DFT results

- Si(111), with one F on each top Si atom, etch step (*Si)3Si• + CHF3(g) → (*Si)3SiF + CHF2(g) (the dangling bond taking F from CHF3), 1.15 nm² cell: HSE06-D3(BJ)//r²SCAN+rVV10 with a ωB97M-V cluster correction (remark: not checked against measurements) ΔE_ads before reaction (negative if bound) -0.17 eV, net reaction energy including product desorption, relative to the separated reactants -0.22 eV, energy of reaction from the isolated reactants to the adsorbed products, without desorption -0.33 eV, desorption energy of the gaseous reaction product 0.11 eV
- bare α-quartz SiO2(0001), closed by siloxane bridges, etch step (*O)4Si + HF(g) → (*O)3SiF + *OH (HF breaking the Si-O back bond), 1.44 nm² cell: HSE06-D3(BJ)//r²SCAN+rVV10 (remark: not checked against measurements) ΔE_ads before reaction (negative if bound) -0.23 eV, product energy with respect to the separated reactants 1.19 eV